## a-Ga-Zn-O (cation ratio Ga:Zn = 2:1), O atom (neighbours Ga at 1.84 Å (which has 4 O), Ga at 1.88 Å (4 O), Ga at 1.92 Å (5 O); 1.85 Å from the defect) at an O vacancy (charge +2; the missing O was bonded to 2 Ga and 1 Zn; nearest metals Ga at 1.9 Å, Ga at 2.2 Å, Zn at 2.5 Å, Ga at 3.4 Å and Ga at 3.5 Å)
DFT (r2SCAN) results
remark: such values missed their lab check; a learned potential made the glass
nuclear quadrupole coupling constant C_Q of ¹⁷O: 5.36 MHz
quadrupolar asymmetry: 0.48

## a-In-Zn-O (cation ratio In:Zn = 1:3), O atom (bonded to 1 In and 3 Zn; 2.88 Å from the defect) at interstitial H (charge -1; as a hydroxyl; nearest metals Zn at 2.4 Å, Zn at 2.7 Å, Zn at 2.7 Å, In at 2.8 Å and In at 2.9 Å)
LAK on r²SCAN geometries results
remark: such values missed their lab check; a learned potential made the glass; it may ionize in a larger cell; metals trap two of the electrons, and in HSE06 such forms are almost never as stable as charge +1; includes a lasting rearrangement of the glass
nuclear quadrupole coupling constant C_Q of ¹⁷O: -2.07 MHz

## amorphous mixed oxide of indium, gallium and zinc in the atomic proportions 5:1:6, O atom (bonded to 3 In and 1 Zn; 3.48 Å from the defect) at interstitial H (charge -1; as a hydroxyl; nearest metals Zn at 2.6 Å, In at 2.7 Å, Ga at 2.8 Å, In at 2.9 Å and In at 2.9 Å)
HSE06 on r²SCAN geometries results
remark: such values missed their lab check; a learned potential made the glass; it may ionize in a larger cell; metals trap two of the electrons, and in HSE06 such forms are almost never as stable as charge +1; the sign means little, as η is near 1
nuclear quadrupole coupling constant C_Q of ¹⁷O: 2.00 MHz

## amorphous In-Ga-Zn oxide (In:Ga:Zn = 4:2:3), O atom (bonded to 1 In, 1 Ga and 1 Zn; 3.58 Å from the defect) at an O vacancy holding one H (charge -1; as H on metal; the missing O was bonded to 2 In and 2 Zn; nearest metals In at 1.7 Å, In at 2.1 Å, Zn at 2.3 Å, Zn at 2.3 Å and In at 3.2 Å)
LAK on r²SCAN geometries results
remark: such values missed their lab check; a learned potential made the glass; metals trap two of the electrons, and in HSE06 such forms are almost never as stable as charge +1
nuclear quadrupole coupling constant C_Q of ¹⁷O: 4.59 MHz

## amorphous In-Ga-Zn oxide (In:Ga:Zn = 2:1:3), O atom (bonded to 1 In, 2 Ga and 1 Zn; 3.51 Å from the defect) at interstitial H (charge +1; as a hydroxyl; nearest metals Zn at 2.3 Å, Ga at 2.5 Å, Ga at 2.6 Å, In at 2.6 Å and In at 2.9 Å)
LAK on r²SCAN geometries results
remark: such values missed their lab check; a learned potential made the glass
nuclear quadrupole coupling constant C_Q of ¹⁷O: -1.71 MHz

## amorphous In-Ga-Zn oxide (In:Ga:Zn = 3:2:1), O atom (bonded to 1 In and 2 Ga; to 2 In and 2 Ga without the defect; 2.53 Å from the defect) at interstitial H (charge -1; as H on metal; nearest metals In at 1.8 Å, In at 1.9 Å, Ga at 2.9 Å, Ga at 3.0 Å and Ga at 3.1 Å)
LAK on r²SCAN geometries results
remark: such values missed their lab check; a learned potential made the glass; usually not the lowest form at this charge; includes a lasting rearrangement of the glass
nuclear quadrupole coupling constant C_Q of ¹⁷O: 4.28 MHz

## amorphous Ga2O3, O atom (bonded to 3 Ga; 2.97 Å from the defect) at an O vacancy (charge +2; the missing O was bonded to 3 Ga; nearest metals Ga at 2.3 Å, Ga at 2.3 Å, Ga at 2.5 Å, Ga at 3.1 Å and Ga at 3.1 Å)
LAK on r²SCAN geometries results
remark: such values missed their lab check; a learned potential made the glass
nuclear quadrupole coupling constant C_Q of ¹⁷O: 5.54 MHz

## a-In-Zn-O (cation ratio In:Zn = 2:1), O atom (bonded to 2 In and 1 Zn; 3.98 Å from the defect) at interstitial H (charge -1; as a hydroxyl; nearest metals In at 2.4 Å, In at 2.7 Å, In at 2.7 Å, In at 3.3 Å and In at 3.4 Å)
HSE06 on r²SCAN geometries results
remark: such values missed their lab check; a learned potential made the glass; it may ionize in a larger cell; metals trap two of the electrons, and in HSE06 such forms are almost never as stable as charge +1
nuclear quadrupole coupling constant C_Q of ¹⁷O: 4.90 MHz

## a-In-Ga-O (cation ratio In:Ga = 3:1), O atom (bonded to 2 In and 1 Ga at 1.82 to 2.17 Å) (the higher in coupling of 2 such), defect-free, melt-quenched sample 6
HSE06 on r²SCAN geometries results
remark: such values missed their lab check; a learned potential made the glass
nuclear quadrupole coupling constant C_Q of ¹⁷O: 6.49 MHz

## amorphous In-Ga oxide (In:Ga = 1:1), O atom (bonded to 2 In and 1 Ga; 2.63 Å from the defect) at an O vacancy holding two H (charge +2; as one H on metal and a hydroxyl; the missing O was bonded to 2 In and 2 Ga; nearest metals Ga at 2.0 Å, In at 2.3 Å, Ga at 2.3 Å, In at 3.0 Å and In at 3.3 Å)
DFT (r2SCAN) results
remark: such values missed their lab check; a learned potential made the glass
nuclear quadrupole coupling constant C_Q of ¹⁷O: 6.00 MHz
quadrupolar asymmetry: 0.56

## amorphous mixed oxide of indium, gallium and zinc in the atomic proportions 1:3:2, O atom (bonded to 3 Ga; 3.05 Å from the defect) at an O vacancy with one H 2.2 Å away (charge -1; as H on metal; the missing O was bonded to 3 Ga; the metals nearest to the vacant site are Ga at 1.6 Å, Ga at 1.6 Å, Ga at 2.5 Å, Ga at 3.2 Å and Ga at 3.3 Å)
HSE06 on r²SCAN geometries results
remark: such values missed their lab check; a learned potential made the glass; metals trap two of the electrons, and in HSE06 such forms are almost never as stable as charge +1
nuclear quadrupole coupling constant C_Q of ¹⁷O: 5.71 MHz

## amorphous mixed oxide of indium, gallium and zinc in the atomic proportions 3:1:1, O atom (bonded to 1 In, 1 Ga and 1 Zn; 2.87 Å from the defect) at an O vacancy holding one H (charge +1; as H on metal; the missing O was bonded to 3 In; nearest metals In at 2.0 Å, In at 2.1 Å, In at 2.3 Å, Zn at 2.8 Å and Ga at 3.3 Å)
HSE06 on r²SCAN geometries results
remark: such values missed their lab check; a learned potential made the glass; includes a lasting rearrangement of the glass; the sign means little, as η is near 1
nuclear quadrupole coupling constant C_Q of ¹⁷O: -5.19 MHz